Computed values

Q: What does harmonic transition-state theory on r2SCAN+rVV10//rev-vdW-DF2 give for the reaction RuCl2(CO)3* → RuCl2(CO)2* + CO* on Al/Ru-terminated RuAl(110) (remark: the same calculation in rev-vdW-DF2 missed its lab check on barriers; the barrier may be too low, as DFT didn't follow the whole path; it probably has a faster way to split; the slab's lower magnetic state isn't used)?
A: The log10 of the forward rate constant in s⁻¹ (200 °C) is 9.5, the log10 of the forward rate constant in s⁻¹ (300 °C) is 10.1, the log10 of the forward rate constant in s⁻¹ (400 °C) is 10.6, the log10 of the backward rate constant in s⁻¹ (300 °C, per site at unit coverages) is 2.7 and the log10 of the reaction probability per collision from the gas (300 °C) is 0.0.

Q: What does harmonic transition-state theory on r2SCAN+rVV10//rev-vdW-DF2 give for the reaction Ni(iPr-amd)2* → Ni(iPr-amd)* + iPr-amd* on Al/Ni-terminated NiAl(110) precovered with 21.9 Ni per nm² (1.64 nm² cell, iPr-amd: N,N'-diisopropylacetamidinate) (remark: the same calculation in rev-vdW-DF2 missed its lab check on clean surfaces' barriers; may include the slab's own magnetism; the barrier may be far too high, as the path may not begin at the reactant's lowest pose; the surface itself rearranges; the program warned about an electronic state; may be too fast, as any rise to the separated fragments isn't counted)?
A: The log10 of the forward rate constant in s⁻¹ (200 °C) is 7.2, the log10 of the forward rate constant in s⁻¹ (300 °C) is 8.0 and the log10 of the forward rate constant in s⁻¹ (400 °C) is 8.6.

Q: What does harmonic transition-state theory on r2SCAN+rVV10//rev-vdW-DF2 give for CH3NC(CH3)NCH2* + O* -> CH3NC(CH3)NCH* + OH* on Cu (111) (remark: the same calculation in rev-vdW-DF2 missed its lab check on barriers)?
A: The log10 of the forward rate constant in s⁻¹ (200 °C, per site at unit coverages) is 4.6, the log10 of the forward rate constant in s⁻¹ (300 °C, per site at unit coverages) is 6.1, the log10 of the forward rate constant in s⁻¹ (400 °C, per site at unit coverages) is 7.2 and the log10 of the backward rate constant in s⁻¹ (300 °C, per site at unit coverages) is 4.7.

Task: estimate the harmonic transition-state theory on r2SCAN+rVV10//rev-vdW-DF2 result for the fragmentation of surface-bound Mo(NH)(PF3)4 into surface-bound Mo(NH)(PF3)3 and PF3 on the (001) face of beta-Mo2N terminated by molybdenum and nitrogen (remark: the same calculation in rev-vdW-DF2 missed its lab check on barriers; a bond is so stretched that an adsorbate may be little more than its pieces; further bonds break past the saddle).
Answer: log10 of the forward rate constant in s⁻¹ (200 °C) 12.5, log10 of the forward rate constant in s⁻¹ (300 °C) 12.5 and log10 of the forward rate constant in s⁻¹ (400 °C) 12.5

Q: What does harmonic transition-state theory on rev-vdW-DF2 give for the reaction Pt(CH3)3(Cp)* → Pt(CH3)2(Cp)* + CH3* on Si-terminated PtSi(011) (axes b < a < c) precovered with 5.7 Cl per nm² (surface cell area 1.58 nm²) (remark: this method missed its lab check on clean surfaces' barriers; the surface itself rearranges; may be too fast, as any rise to the separated fragments isn't counted)?
A: The log10 of the forward rate constant in s⁻¹ (200 °C) is 0.6, the log10 of the forward rate constant in s⁻¹ (300 °C) is 2.5, the log10 of the forward rate constant in s⁻¹ (400 °C) is 3.8 and the log10 of the reaction probability per collision from the gas (300 °C, if the layer doesn't block it) is -11.9.

Q: What does harmonic transition-state theory on optB88-vdW//rev-vdW-DF2 give for the bond-breaking step CH3CH2I* → CH2CH2I* + hydrogen adatom on rhodium (111) with a preadsorbed CH2CHCH2 density of 3.0 nm⁻² (surface cell area 1.01 nm²) (remark: the same calculation in rev-vdW-DF2 missed its lab check on clean surfaces' barriers)?
A: The log10 of the forward rate constant in s⁻¹ (200 °C) is 0.7, the log10 of the forward rate constant in s⁻¹ (300 °C) is 2.6 and the log10 of the forward rate constant in s⁻¹ (400 °C) is 4.0.

Q: What does harmonic transition-state theory on r2SCAN+rVV10//rev-vdW-DF2 give for splitting of CCHC(O)O* into co-products CHC* and CO2* on the (111) face of platinum (remark: the same calculation in rev-vdW-DF2 missed its lab check on barriers)?
A: The log10 of the forward rate constant in s⁻¹ (200 °C) is 3.3, the log10 of the forward rate constant in s⁻¹ (300 °C) is 5.3, the log10 of the forward rate constant in s⁻¹ (400 °C) is 6.7 and the log10 of the backward rate constant in s⁻¹ (300 °C, per site at unit coverages) is 3.6.

Q: What does harmonic transition-state theory on RPBE//rev-vdW-DF2 give for conversion of adsorbed Mo((CH3)3CN)2(N(CH3)2)2 into Mo((CH3)3CN)2(CH3NCH2)(N(CH3)2) and an H atom, both adsorbed, on molybdenum (321) precovered by 16.2 B atoms per square nanometre (surface cell area 1.67 nm²) (remark: an adsorbed state may be short-lived; the barrier may be far too high, as the path may not begin at the reactant's lowest pose; only an estimate, as no saddle converged; may be too fast, as any rise to the separated fragments isn't counted)?
A: The log10 of the forward rate constant in s⁻¹ (200 °C) is -1.3, the log10 of the forward rate constant in s⁻¹ (300 °C) is 1.3 and the log10 of the forward rate constant in s⁻¹ (400 °C) is 3.1.